r²SCAN predicts that PbZn2SeTe2 (Imm2) has a calculated density of 5.848 g/cm³, a ⟨dNN⟩ of 2.654 angstrom, a lattice constant a of 4.302 angstrom, a cell parameter along the b axis of 4.447 angstrom, a lattice constant c of 19.95 angstrom and a mean Zn-site bond distance (CN = 4) of 2.621 angstrom.
GGA-PBEsol gives Au3Ag3Sn2 (Pm) a formation energy per atom of 0.05 eV/atom.
HSE06@PBE predicts that CdHgTe2 (P1) has a calculated direct band gap of 0.809 eV.
PBE0@PBE predicts that an isolated sheet of Ge2BiSb3Te8 has a calculated direct band gap of 1.401 eV.